First-principles data

| compound | space group | functional | reciprocal screening length [Å⁻¹] |
|---|---|---|---|
| Zn2GeS4 | I-42m | a fit to the RPA's screening (on r²SCAN's bands) | 1.27 |